Computed values

Within PET-MAD-S 1.6 (machine-learned potential), TaMoN<sub>2</sub> [Pnnm, orthorhombic] (remark: without LO-TO splitting) is found to have a top zone-centre optical mode of 561 cm⁻¹.